Calculated properties

titanium disilicide in #70, randomly placed Si atoms on Ti sites, defect-to-lattice-site ratio 6.2:100, corresponding to 19% of the titanium positions; PBEsol (remark: many defects may have changed form on relaxing); typical dNN(Ti–Ti) 3.15 Å; typical nearest-neighbor distance from Ti to Si 2.53 Å; typical dNN(Si–Si) 2.49 Å
Al2Ti in Cmmm, antisite disorder, long-range order parameter 0.74, where 1 is ordered and 0 random; PBEsol; typical dNN(Ti–Ti) 2.83 Å; typical nearest-neighbor distance from Ti to Al 2.73 Å; typical dNN(Al–Al) 2.76 Å